the reactant complex of the gas-phase protolysis MoO2Br2 + CH3C(O)OH → MoO2(CH3C(O)O)Br + HBr (singlet) was studied in ωB97X-D3(BJ), where its length of the Mo–Br bond that is cleaved in the reaction equals 2.47 Å, its MBO(Mo–Br) for the bond broken during the reaction equals 0.86, its length of the H–O bond that is cleaved in the reaction equals 0.98 Å, its MBO(H–O) for the bond broken during the reaction equals 0.90, its Mo–O distance (bond formed in the reaction) equals 2.34 Å and its Mayer bond order for the molybdenum–oxygen bond established in the course of the reaction equals 0.21.